Simulation summary

HSE06 hybrid DFT gives tetragonal Ag3SiTe4(100) (space group I-42m, No. 121) (12.3 Å thick layer) a CBM depth below vacuum of 4.44 eV.
r2SCAN meta-GGA predicts that monoclinic BeAs2(001) (space group P21/c, No. 14) (11.0 Å thick layer) has a CBM depth below vacuum of 4.94 eV.
BLYP gives monoclinic Bi2Te2Se(010) (space group P21/m, No. 11) (10.8 Å thick layer) (remark: doubtful: the cell's symmetry or starting geometry may have kept it from a lower structure) a CBM depth below vacuum of 4.50 eV.
WC predicts that orthorhombic PbN3Br(010) (space group Pnma, No. 62) (6.3 Å thick layer) has a CBM depth below vacuum of 3.70 eV.
DFT (PBEsol) gives orthorhombic CdHgS2(100) (space group Pna21, No. 33) (10.8 Å thick layer) a CBM depth below vacuum of 4.79 eV.
HISS predicts that trigonal BaMg2FeH8(10-10) (space group P-3m1, No. 164) (3.9 Å thick layer) has a CBM depth below vacuum of 1.40 eV.
DFT (PBEsol) gives orthorhombic GaB2P3(100) (space group Imm2, No. 44) (8.4 Å thick layer) a CBM depth below vacuum of 4.88 eV.
r2SCAN meta-GGA gives orthorhombic SnGe2(110) (space group Imma, No. 74) (11.9-Å-thick slab passivated with hydrogen) a CBM depth below vacuum of 3.68 eV.